DFT results

We ran DFT (r2SCAN) on a B2 Ta3(110) slab in P4/mbm, No. 127 and found that its surface energy σ is 3.57 J m⁻².
When a C1 Re2(0001) slab in R3m, No. 160 is calculated with DFT (r2SCAN), the surface energy σ is 3.37 J m⁻².
When an Ag2 Cd1 S3 Se1 Sn1(001) slab in Cm, No. 8 is calculated with r²SCAN+rVV10 (remark: may be polar), the surface energy σ is 1.01 J m⁻².
When a Be1 Ge1 N2(320) slab in Pna21, No. 33 is calculated with r²SCAN+U (remark: may be polar), the surface energy σ is 2.36 J m⁻².
When the (100) surface of Sc3AgO in I4/mcm is calculated with r²SCAN+rVV10, the surface energy σ is 1.82 J m⁻².
We ran DFT (r2SCAN) on a Ba4 La1 O5(130) slab in I4, No. 79 and found that its surface energy σ is 0.41 J m⁻².
We ran DFT (r2SCAN) on the (101) surface of AgHg2AlTe4 in I-4 (remark: may be polar) and found that its surface energy σ is 0.27 J m⁻².
We ran DFT (r2SCAN) on a K2NiF4-type La2CoO4(102) slab and found that its surface energy σ is 0.99 J m⁻².
When a Ga1 La1 Te2(012) slab in P21/m, No. 11 is calculated with r²SCAN+rVV10, the surface energy σ is 0.59 J m⁻².
When an Ag1 Cu1 Hg1 Si1 Te4(101) slab in I-4, No. 82 is calculated with DFT (r2SCAN) (remark: may be polar), the surface energy σ is 0.41 J m⁻².
When a tetragonal spinel CoMn2O4(211) slab is calculated with DFT (r2SCAN), the surface energy σ is 1.21 J m⁻².
We ran DFT (r2SCAN) on a N3 Sc3 Zr1(203) slab in C2/m, No. 12 and found that its surface energy σ is 1.68 J m⁻².
We ran DFT (r2SCAN) on a Ga1 Li1 Se6 Sn2(11-1) slab in Cc, No. 9 and found that its surface energy σ is 0.19 J m⁻².
When the (001) surface of SrMgIn2 in Pnma is calculated with r²SCAN+rVV10, the surface energy σ is 0.81 J m⁻².
When a Hf1 O6 Pb2 Zr1(01-12) slab in R3, No. 146 is calculated with DFT (r2SCAN) (remark: may be polar), the surface energy σ is 1.14 J m⁻².
When an Au1 Sb2 Sm1(101) slab in P4/nmm, No. 129 is calculated with DFT (r2SCAN), the surface energy σ is 0.74 J m⁻².
We ran DFT (r2SCAN) on a Mg4 Se5 Zn1(30-4) slab in P21, No. 4 and found that its surface energy σ is 0.48 J m⁻².
When a Mn3 Ta1(0001) slab in P3m1, No. 156 is calculated with DFT (r2SCAN), the surface energy σ is 2.32 J m⁻².
We ran r²SCAN+rVV10 on a Ge1 Sb3 Te6(2-1-16) slab in R3, No. 146 and found that its surface energy σ is 0.28 J m⁻².
When a Bi1 Cl2 Nd1 O2(100) slab in P4mm, No. 99 is calculated with DFT (r2SCAN), the surface energy σ is 0.78 J m⁻².
We ran r²SCAN+rVV10 on the (0001) surface of AlB2 in P6/mmm and found that its surface energy σ is 1.29 J m⁻².
When the (110) surface of Y5MgTe4 in I4/m is calculated with r²SCAN+rVV10, the surface energy σ is 0.79 J m⁻².
We ran DFT (r2SCAN) on a chalcopyrite LiGaTe2(102) slab and found that its surface energy σ is 0.36 J m⁻².
When an As1 In3 Se3(511) slab in Cm, No. 8 is calculated with r²SCAN+rVV10, the surface energy σ is 0.59 J m⁻².
When a Fe1 Sn2 Zr6(11-20) slab in P-62m, No. 189 is calculated with DFT (r2SCAN), the surface energy σ is 1.57 J m⁻².
When an O1 Sb2 Se2(100) slab in C2/m, No. 12 is calculated with r²SCAN+rVV10, the surface energy σ is 0.22 J m⁻².
When a C1 Hf1 Zr2(10-17) slab in R-3m, No. 166 is calculated with DFT (r2SCAN), the surface energy σ is 1.77 J m⁻².
When a B2 O5 Pb2(111) slab in P1, No. 1 is calculated with r²SCAN+rVV10 (remark: may be polar), the surface energy σ is 0.76 J m⁻².
When an Al1 Pr1 Si1(105) slab in I41md, No. 109 is calculated with r²SCAN+rVV10, the surface energy σ is 1.40 J m⁻².
When a Cd2 Mg1 Te3(010) slab in Imm2, No. 44 is calculated with DFT (r2SCAN), the surface energy σ is 0.27 J m⁻².
We ran DFT (r2SCAN) on a Bi1 Nb1 Ti2(221) slab in P42/mmc, No. 131 and found that its surface energy σ is 1.47 J m⁻².
We ran DFT (r2SCAN) on a Ga1 Nd3 O6(110) slab in Cmc21, No. 36 and found that its surface energy σ is 1.04 J m⁻².